Crystal & Space group & Case & Theory & Remark & Result \\
\hline
epsilon-HFeO$_{2}$ & - & (100)-oriented surface, 8.3 Å thick film & r2SCAN & - & slab thickness d between the centres of the outermost atoms 8.053 Å; shortest interatomic distance 0.991 Å \\
BaMgAu$_{2}$Zn & - & thin film exposing the (100) face, film thickness ~9 Å & HSE06 & - & calculated bandgap 0.0 eV \\
CaMgNiGe$_{2}$ & #119 & neutral Ni-site vacancy, calculated in a cell of 25 atoms & HSE06 & - & density of states N(E) averaged over approximately E$_{F}$ ± 0.4 eV 0.302 states/eV per atom \\
VMoNbS$_{6}$ & #8 & 2D slab, 1L & PET-OMAD-S (machine-learned potential) & doubtful: it includes the strain energy of another functional's geometry & ΔE$_{f}$ -1.0 eV per atom \\
Cr8Sn & I4/mmm & - & PBEsol & - & cell volume per atom 12 Å³/atom \\
TaNb$_{2}$MoCo$_{8}$ & #115 & vanadium-for-Nb substitution, substitution level 1/4 & r2SCAN & doubtful: the cells may be in different spin or electronic states, so their differences needn't come from the stated change & density of states N(E) averaged over approximately E$_{F}$ ± 0.4 eV 1.037 states/eV per atom; net magnetic moment of the simulation cell (spin only) 28.28 μB \\
Bi$_{6}$SeS$_{5}$Te$_{3}$ & #8 & - & optB88-vdW & - & calculated bandgap 0.7 eV \\
BaMgLa$_{2}$O$_{5}$ & #71 & K-for-Ba substitution, substitution level 1/5 & r2SCAN & - & substitution energy 4.0 eV \\
LaCo$_{2}$BP & #107 & K-for-La substitution, substitution level 1/5 & LDA & doubtful: it includes the strain energy of another functional's geometry & substitution energy 2.5 eV \\
Ba5Zn4Ga & P4/mmm & - & vdW-DF3-opt2 & doubtful: it includes the strain energy of another functional's geometry & ΔE$_{f}$ -0.3 eV per atom \\
ordered Hf$_{0.25}$Zr$_{0.5}$Ti$_{0.25}$SiO$_{4}$ & #115 & - & LAK & - & optical absorption threshold at 10 per micron 3.936 eV; reflectivity R(λ = 589 nm) 11.99 %; refractive index at 589 nm 2.060; absorption index k at 589 nm 0.000; refractive index at 193 nm 2.233; absorption index k at 193 nm 0.536 \\
Au$_{4}$AgCu$_{2}$ & #55 & Li-for-Au substitution (12-fold site), substitution level 1/16 & HSE06 & - & substitution energy -0.9 eV \\